pseudomorphic GaP/Si(001), P atom (bonded to 4 Ga at 2.36 to 2.37 Å; 6.8 Å into the GaP from the interface) in a stack
functional: HSE06
remark: one small model of the interface
ground-state P partial charge from intrinsic atomic orbitals: -0.14 e

Si(001)–SiO2 interface, added P atom (bonded to 3 O at 1.61 to 1.65 Å; 3.1 Å into the amorphous SiO2 from the interface) at a Si dangling bond (backed by three O) with P in place of the Si (charge 0; 3.1 Å into the amorphous SiO2 from the interface) in a stack
functional: HSE06
remark: one small model of the interface
ground-state P partial charge from intrinsic atomic orbitals: 1.32 e